Calculated properties

monoclinic Fe5Ni7 [C2/m, no. 12] / DFT-r2SCAN / plasma frequency: 5.93 eV / vF,rms: 4.80 ×10⁵ m/s / bulk resistivity × electron mean free path: 9.95 ×10⁻¹⁶ Ω m² / lowest free-carrier plasma energy: 5.79 eV / max. plasma freq.: 6.07 eV / resistivity–mean free path product along the best axis: 9.11 ×10⁻¹⁶ Ω m²
NiRh3Ge [Cmcm] / DFT-r2SCAN / plasma frequency: 3.05 eV / vF,rms: 2.90 ×10⁵ m/s / bulk resistivity × electron mean free path: 16.5 ×10⁻¹⁶ Ω m² / lowest free-carrier plasma energy: 1.89 eV / max. plasma freq.: 3.58 eV / resistivity–mean free path product along the best axis: 11.9 ×10⁻¹⁶ Ω m²